According to HSE06 hybrid DFT, a defect pair of vanadium incorporated on the Si sublattice and B incorporated on the C sublattice in 4H-SiC (charge-state-specific ground-state geometry) (remark: the pair may not be bound; not checked against measurements) has a (−1/−2) charge transition level above the VBM of 2.89 eV, a pressure derivative of the (-1/-2) level position above the valence-band maximum of 16 meV/GPa and a pressure coefficient of the energy separation from the (-1/-2) level up to the CBM of -14 meV/GPa.

According to r²SCAN with HSE06 band edges, Fe incorporated on the Zn sublattice in orthorhombic ordered Mg0.5Zn0.5O [No. 26] (ordered alloy, chemical potentials referenced to the elemental phases) (remark: not checked against measurements) has a defect formation energy E^f for a mid-gap Fermi level of -0.33 eV and a stable charge state q at midgap E_F of 1 e.

According to CCSD(T)//ωB97X-D3(BJ), the NH2⁻ + WCl4 fragmentation channel in DEA to gaseous WCl4(NH2) (remark: not checked against measurements) has a thermochemical threshold at 0 K of 2.43 eV.

At the rev-vdW-DF2//r²SCAN+rVV10 level, the reaction Al* + 3 F* + 2 CH3SH(g) → Al vacancy + AlF(SCH3)2(g) + 2 HF(g) at a top Al atom (originally bonded to 6 F) on α-AlF3(01-12) at its sixfold site (1.92 nm² cell) (remark: r2SCAN+rVV10 missed its lab check on which materials etch) shows an overall reaction energy per removed atom of 6.27 eV.

According to HSE06 on r²SCAN geometries, an In atom (bonded to 4 O; to 5 O without the defect; 2.42 Å from the defect) at an O vacancy (charge 0; the missing O was bonded to 3 In and 1 Ga; nearest metals Ga at 1.7 Å, In at 1.9 Å, In at 2.4 Å, In at 2.9 Å and In at 3.5 Å) in amorphous oxide with a metal composition of In:Ga:Zn = 10:1:1 (remark: such values missed their lab check, which had only other elements; a learned potential made the glass) has a C_Q (e²qQ/h) of ¹¹⁵In of 234 MHz.

According to r2SCAN meta-GGA, an extra Sn atom in amorphous SiBCN with 8% H (charge 0, mean over cells' lowest sites) (remark: the glass is a bond-switching model; the guest binds to a flaw of the glass in some cells) has a net Bader charge of Sn of 1.14 e and a M_tot of 0.0 Bohr magnetons.

According to LDA + Kubo-Greenwood on PBEsol geometries, argon atoms randomly occupying rhodium lattice sites in cubic Rh [No. 225] (2.9 defects per 100 lattice sites, static lattice, directionally averaged) has an electrical resistivity in the T → 0 limit of 11.6 micro-ohm cm and a ρ_res/c (c = defect concentration) of 4.0 μΩ cm per % of sites.

According to rev-vdW-DF2, the band of the antisymmetric Si-C stretch of CH3 bonded to Si (mixed with the rock of CH3 bonded to Si; one mode per cell) at the reacting site after the step SiMe3(NMe2) → SiMe3* + NMe2* on bare Cu(110) (1.1 nm² cell) (remark: the product may have lower forms) has an average interatomic distance in the bonds that stretch of 1.900 Å.

At the rev-vdW-DF2//r²SCAN+rVV10 level, Si2H6 on an aminated monoclinic HfO2(001) slab with 3.8 bridging NH2 and 3.8 bridging OH per nm² (associative (non-dissociative) adsorption at 0.95 nm⁻²) (remark: not checked against measurements; the surface is metastable, as it has a lower form) shows a ΔE_ads (negative means binding) of -0.41 eV.

According to rev-vdW-DF2, the band of the antisymmetric Ga-N stretch of N bonded to three Ga and Mo (mixed with the Ga-N stretch of N bonded to three Ga and Mo; the 2nd highest in wavenumber of 3 such; one mode per cell) at the reacting site after the step MoO2Cl2 → MoO2Cl* + Cl* on bare GaN(10-10) (1.0 nm² cell) (remark: the product may have lower forms) has a harm. freq. of 525 cm^-1.

According to r²SCAN+rVV10, (Sc, W)-codoped t-ZrO2 (P42/nmc) with dopants on 12.5% and 6.25% of cation sites, respectively (fully relaxed, single Zr26Sc4W2O64 SQS) has an effective coordination number of oxygen of 3.2 and a mean bond length around O of 2.115 Å.

According to HSE06 (relaxed in HSE06) + transition-state theory with r²SCAN prefactors, interstitial H in amorphous In-Ga-Sn oxide (In:Ga:Sn = 4:1:1) (155-atom sample no. 2) (remark: a learned potential made the glass; the activation energy is too high, to judge by measurements on In-Ga-Zn oxides) has a log10 of the defect diffusion coefficient in cm²/s for charge state +1 at 100 °C of -17.4, a log10 of the defect diffusion coefficient in cm²/s for charge state +1 at 200 °C of -14.1, a log10 of the defect diffusion coefficient in cm²/s for charge state +1 at 300 °C of -12.0 and a log10 of the defect diffusion coefficient in cm²/s for charge state +1 at 400 °C of -10.5.

At the r²SCAN+rVV10//rev-vdW-DF2 level, Co(CO)3(NO)* ⟶ Co(CO)2(NO)* + CO* on Co/Si-terminated CoSi(100) with a prior CO areal density of 3.4 per nm² (1.17 nm² surface supercell) (remark: the same calculation in rev-vdW-DF2 missed its lab check on clean surfaces' barriers; no saddle, as the path falls straight to the products; the slab's lower magnetic state isn't used; further bonds break past the saddle) shows an energy of the highest point on the proposed path relative to the gas-phase reactant of -2.43 eV.

According to DD-r²SCAN, K on Al's site in wurtzite AlN [P63mc] (net spin 0 μB at charge 0 and 1 μB at charge -1) (remark: the spin is unsure; may be a broken-symmetry spin state; such values missed their lab check) has a vertical emission energy for radiative capture of an electron by the defect in charge state 0 of 3.50 eV, a vertical photoionization energy for electron emission from charge state -1 of 5.33 eV, a vertical PL energy, valence band hole captured by the defect at q = -1 of 1.32 eV and a vertical photoionization energy for hole emission from charge state 0 of 3.15 eV.

At the RPBE//r²SCAN+rVV10 level, the ligand transfer F* + GaCl3 → Cl* + GaFCl2, which hands Cl to a top Sc atom (originally bonded to 5 F) on ScF3(100) surface at its five-coordinated site (surface unit cell of 1.62 nm²) (remark: r2SCAN+rVV10 missed its lab check on barriers; no saddle was found) shows an activation energy E_a, referenced to the adsorbed state of 1.11 eV.

At the level of a mean-field microkinetic model on r²SCAN+rVV10//rev-vdW-DF2 (worse than guessing on published processes), Ni growth on Ni(111) by thermal ALD, half-cycle A: NiCl2, half-cycle B: Al(CH3)3 (doses: 10 Pa for 2 s then 100 Pa for 10 s, with 5 s purges) (remark: this model missed its lab check; growth may be false or begin too cold, as the functionals may put it too far downhill; saturation is unsure, as dense layers rebuild the surface; no growth of Ni, with solid C favoured) shows a net growth per cycle of nickel at a deposition temperature of 100 °C of 0.00 atoms/nm², a net growth per cycle of nickel at a deposition temperature of 200 °C of 0.00 atoms/nm², a net growth per cycle of nickel at a deposition temperature of 300 °C of 0.021 atoms/nm² and a net growth per cycle of nickel at a deposition temperature of 400 °C of 0.0098 atoms/nm².

At the r²SCAN with HSE06 band edges level, La on Nb's site in B-Nb2O5 [C2/c] (in the growth that favours it most, with chemical potentials relative to the elements of -8.87 eV for La and -7.36 eV for Nb) (remark: not converged with the cell's size; not checked against measurements) shows an E_form at the VBM (q = +2) of 1.23 eV, an E_form at the VBM (q = +1) of 2.57 eV, an E_form at the VBM (q = 0) of 4.05 eV, an E_form at the VBM (q = -1) of 6.26 eV, an E_form at the VBM (q = -2) of 7.53 eV and a defect formation energy E^f for a mid-gap Fermi level of 3.46 eV.

At the r2SCAN meta-GGA level, an In atom (bonded to 5 O; 3.20 Å from the defect) (the lower in shift of 2 such) at interstitial H (charge -1; as H on metal; nearest metals In at 1.8 Å, In at 2.0 Å, In at 3.1 Å, In at 3.2 Å and In at 3.2 Å) in amorphous In2O3 (remark: not checked against measurements; a learned potential made the glass; usually not the lowest form at this charge; without the cell's charged background, about 0.2 eV higher per unit of positive charge; with the core hole its sign may differ) shows an initial-state indium 1s core-electron binding energy minus its mean value in the film without defects of 0.04 eV and an initial-state ΔBE(In 1s) vs. the same atom without the defect of -0.12 eV.

At the r²SCAN+rVV10//rev-vdW-DF2 level, Ni(CH2CHCH2)Cp adsorbed on Si-terminated NiSi2(111) precovered with 15.6 Ni per nm² (1.15 nm² surface supercell) (remark: the same calculation in rev-vdW-DF2 missed its lab check on clean surfaces; it binds differently on the clean surface) shows a coverage-induced change in adsorption energy from the clean surface (positive if weaker) of -0.88 eV.

At the r²SCAN+rVV10 level, the band of the O-H stretch of OH bonded to Ga (one mode per cell) at the reacting site after the step O-H* + SiMe3(NMe2) → O-SiMe3* + HNMe2 on a-InGaZnO4 with 6.9 surface OH sites per nm² (1.2 nm² supercell) (remark: one small patch, and a learned potential made the glass; the product may have lower forms) shows an average interatomic distance in the bonds that stretch of 0.963 Å and a Cartesian interatomic force constant along the bond of 49.8 eV/Å².

At the PBEsol on rescaled r²SCAN geometries level, a free-standing 1.32 nm diameter [100] nanowire of ZrSi2 [Cmcm] (30 atoms per repeat, as Zr10Si20, 300 K, current along the wire) (remark: not checked against measurements; partly reconstructed from the ideal cut) shows a ballistic conductance of 3.67 G₀, a ballistic conductance per unit area of 0.212 ×10¹⁵ S/m², a ratio of ballistic conductance per cross-sectional area to that of the bulk of 0.624 and a conductivity ratio σ/σ_bulk assuming equal, constant relaxation times of 0.249.

At the r²SCAN+rVV10 level, the band of the symmetric Mo-C stretch of C bonded to three Mo, O and Ru (mixed with the skeletal bend at C bonded to three Mo, O and Ru; symmetric Ru-C stretch of C bonded to three Mo, O and Ru; the higher in wavenumber of 2 such; one mode per cell) at the reacting site after the step Ru(dmbd)(CO)3 → Ru(dmbd)(CO)2* + CO* (dmbd = 2,3-dimethylbutadiene) on bare Mo(110) surface (1.1 nm² supercell) (remark: not checked against measurements; the product may have lower forms) shows an IR band intensity per simulation cell (electric field along the surface normal) of 15 km/mol.

According to HSE06 on r²SCAN geometries, a Zn atom (with a share of the trapped electrons; neighbours O at 1.94 and 1.97 Å; nearest metal Ga at 2.49 Å; 1.16 Å from the defect) at an O vacancy with one H 3.6 Å away (charge -1; as H on metal; the missing O was bonded to 1 Ga and 3 Zn; the metals nearest to the vacant site are Zn at 1.2 Å, Ga at 1.6 Å, Zn at 2.4 Å, Ga at 3.0 Å and Ga at 3.5 Å) in amorphous In-Ga-Zn oxide (In:Ga:Zn = 1:3:2) (remark: such values missed their lab check; a learned potential made the glass; metals trap two of the electrons, and in HSE06 such forms are almost never as stable as charge +1) has a QCC C_Q for Zn-67 of 43.6 MHz and a η (EFG) of 0.44.

According to r²SCAN-D4//ωB97X-D3(BJ), F⁻ loss from gaseous WF6(thf) upon electron attachment to leave WF5(thf) (thf: tetrahydrofuran) (remark: not checked against measurements) has a thermochemical threshold at 0 K of 0.88 eV.